Computed values

crystal	space group	case	method	remark	result
4H-SiC	P63mc	interstitial C next to interstitial N, in its lowest form at each charge	DD-r2SCAN	not checked against measurements	lowest principal value of the elastic dipole (positive if it expands the crystal) (charge -1, Fermi level at the valence band top) 12.4 eV; middle principal value of the elastic dipole (positive if it expands the crystal) (charge -1, Fermi level at the valence band top) 19.6 eV; highest principal value of the elastic dipole (positive if it expands the crystal) (charge -1, Fermi level at the valence band top) 54.6 eV
borosilicate glass with a 4:15 molar ratio of boron to silicon (model composition Si30B8O72)	-	one H2O molecule, at one cell's bottleneck, in a ring of 8 Si, 2 B and 10 O atoms, centred 2.24 Å from the nearest atom of the undisturbed glass, closest contact H to O 2.07 Å, at the transition state	r2SCAN+rVV10	the glass is a bond-switching model	harmonic wavenumber of the guest with the glass held still (7th highest mode) 230 cm-1; harmonic wavenumber of the guest with the glass held still (8th highest mode) 100 cm-1
bilayer of GaSe-type Ga2SeTe (Se-Ga-Ga-Te from the bottom) on SnSe2 in AbC AbbA stacking	-	sites lettered from the bottom, anions in capitals, strained to a common lattice	rev-vdW-DF2	not checked against measurements; rough, as the gap is nearly or fully closed	valence band maximum relative to the vacuum above -5.093 eV; conduction band minimum relative to the vacuum above -5.036 eV
wurtzite ZnO with aluminum substituted on 8.33% of cation sites and a compensating cation-vacancy concentration of 4.17% of cation sites	-	stress-free, one quasi-random Zn42Al4O48 cell, uniform polarization reversal through the layered hexagonal structure	PBEsol	-	spontaneous polarization (half the charge switched along c) 85.3 μC/cm²
bare TiN(100)	-	reaction CCTBA → CO* + C11H10Co2O5* (dissociative adsorption), 1.16 nm² cell	r2SCAN+rVV10	not checked against measurements; a bond of the adsorbed molecule has already changed	adsorption energy before reaction (negative if bound) -2.86 eV
GaAs	-	arsenic vacancy defect complexed with zinc substituting for gallium, charge +1, spin 1/2, about Cs symmetry, nucleus: As with 4 Ga at 2.45 to 2.47 Å, 2.46 Å from the atom with the most spin, mean of 2 alike	r2SCAN on HSE06 geometries	this charge is never the stable one; the isotropic part lacks core polarization; in a test radical the isotropic part was over 25% off the all-electron value	isotropic ⁷⁵As hyperfine coupling a 34.9 MHz; axial ⁷⁵As hyperfine coupling b (A∥ = a + 2b) 13.0 MHz
non-crystalline WO3	-	reaction W-O + HBr → W-Br + H-O of one molecule with one W-O bond, at one 1.7 Å bond picked for a low transition state, with the attacked W bonded to 5 O, and the leaving O to 1 W	PBE0-D3(BJ) on r2SCAN+rVV10 geometries	a learned potential made the glass; its cells are open ones, with large voids; the attacked bond doesn't fully break	calculated gap of the cell at Γ (at the transition state) 3.55 eV; calculated gap of the cell at Γ (in the product) 3.68 eV
α-cristobalite SiO2(101) with 4.9 single silanols per nm²	-	band of the bend of CH bonded to two C and Ru (mixed with the Si-O stretch of OH bonded to Ru and Si; the 5th highest in wavenumber of 5 such; 6 modes per cell) at the reacting site before the step O-Ru(C5H5)* + H2O + H2O → O-Ru(OH)* + CpH + H2O (earlier: RuCp2 binds at O-H and loses Cp as CpH), 1.6 nm² cell	r2SCAN+rVV10	not checked against measurements	infrared intensity (per cell, field normal to the surface) 29 km/mol
third transition state in the aqueous cleavage of the Si-Si bond of SiH2(OH)-Si(SiH3)2GeH3 (a cluster model of SiGe) by HF2⁻	-	3 further explicit waters, etchant at 1 mol/L, associative path; at this point: H transfer	B3LYP-D4/C-PCM	-	Si-Si distance (bond to the leaving group) 4.123 Å; magnitude of the imaginary frequency 1048 cm-1
isolated Mo adatom on Cu(111) whose top layer contains Co at a fraction of 1/4	-	-	PBEsol	functionals disagree on its spin; the added element's arrangement is assumed	energy change on exchange with a surface atom -1.197 eV
surface step SiH3CH3* → SiH2CH3* + H* on the Ni termination of δ-Ni2Si(100) (cell axes b < a < c) covered beforehand with 5.7 CO per nm²	-	1.05 nm² cell	harmonic transition-state theory on rev-vdW-DF2	this method missed its lab check on clean surfaces' barriers; the layer rearranges into a higher form than its reference, and a lower one may exist; no saddle was found on the path	log10 of the forward rate constant in s⁻¹ (200 °C) 12.7; log10 of the forward rate constant in s⁻¹ (300 °C) 12.8; log10 of the forward rate constant in s⁻¹ (400 °C) 12.9; log10 of the backward rate constant in s⁻¹ (300 °C, per site at unit coverages) 13.1; log10 of the reaction probability per collision from the gas (300 °C, if the layer doesn't block it) 0.0
ferroelectric o-phase (Pca21) ZrO2 (111) layer between two grounded Ru (0001) contacts	-	6 cation planes thick, hcp Ru strained to fit the film, abrupt single-domain model, polarization counted from cubic fluorite, with 1/2 O removed for each outermost cation at its top interface, at the top electrode	LDA on r2SCAN+rVV10 geometries	the same calculation in r2SCAN+rVV10 missed its lab check; includes any change in the interface's bonding	change in the electron barrier on polarization switching (pointing away from the electrode minus toward it) 0.00 eV